Calculated properties

With DFT (r2SCAN), we obtain for a neutral Co monovacancy (V_Co) in tetragonal FeCo₄Al₃ intermetallic in P4/mmm a total magnetic moment change ΔM upon vacancy formation of -0.55 μB.

With r2SCAN+U, we obtain for triclinic NbMn₇Li₁₆Te₈O₄₈ in P1 a modulus of rigidity of 94 GPa and a Young's modulus (Y) of 235 GPa.